First-principles data

Within r²SCAN+rVV10, Ga₂S₃O₁₀F₄ (Cm, #8) is found to have an incompressibility of 36 GPa.